Co diffusion along the Σ13 (320)[001] symmetric tilt grain boundary in fcc Cu
functional: RPBE
remark: the same calculation in r2SCAN missed its lab check
diffusion barrier of the Co_CuV_Cu pair along [001]: 0.47 eV
energy barrier for Co interstitial or interstitialcy migration along [001]: 0.80 eV